Simulation summary

Within r²SCAN on HSE06 geometries, Ni on Si's site in zinc-blende SiGe in F-43m (an ordered alloy, charge +1, spin 1/2, about C3v symmetry, nucleus: Ni with 4 Ge at 2.31 to 2.35 Å, part of the defect and with the most spin) (remark: not checked against measurements; sensitive to the k-mesh; rough, as it's sensitive to the k-mesh) is found to have a ⁶¹Ni quadrupole coupling constant of -20.6 MHz.